Calculated properties

α-quartz SiO₂(0001) with 9.7 × 10¹⁴ F atoms/cm², etch step (*O)SiF3 + CH3F(g) → *OCH3 + SiF4(g) (CH3F breaking the last Si-O back bond; once the site has reacted with 1 HF), 1.44 nm² cell; r2SCAN+rVV10 (remark: one edge is a state of the slab's back; other bonds change too); slab HOMO energy vs. vacuum after reaction, with any gas-phase product removed -8.57 eV; E_LUMO of the reacted slab (E_vac = 0, any gas product removed) -2.41 eV